{"compound": "NaH2PO3Te", "space_group": "Cm", "method": "DFT-PBEsol", "mean distance between the sodium site and the 4 closest atoms [Å]": 2.805}